Crystal, Symmetry, Method, Result
LiMn5Au3, C2, r2SCAN meta-GGA, largest atomic magnetic moment 4.01 μB; volume magnetization μ0M 0.00 T; abs((N_↑ − N_↓)/(N_↑ + N_↓)) at EF 0.0 %; E(lowest non-FM order) − E(FM) -318 meV per magnetic atom
ordered ThTe2.5Se0.5, Pmmn, r2SCAN meta-GGA, calculated band-gap energy 0.56 eV
As4Cu3La3, R-3m, r2SCAN+rVV10, volume per atom 21.9 Å³/atom
Ba2Ca4CuHg, P4/mmm, r2SCAN meta-GGA, volume per atom 37.2 Å³/atom
AlLiO6V4, C2/m, r2SCAN+U, volume per atom 9.4 Å³/atom
OsSc2Sn, P4/mmm, r2SCAN meta-GGA, heat of formation -0.59 eV atom⁻¹
Ca4Mn3O7, C2/m, r2SCAN+U, largest atomic magnetic moment 4.25 μB; volume magnetization μ0M 0.00 T; E(lowest non-FM order) − E(FM) -22 meV per magnetic atom
NpS2Sr, R-3m, r2SCAN meta-GGA, volumetric mass density 6.48 g/cm^3; signed distance to the hull of all other phases (positive above) 93 meV atom⁻¹; cohesion energy 5.19 eV atom⁻¹; DOS(EF) 0.46 per eV per atom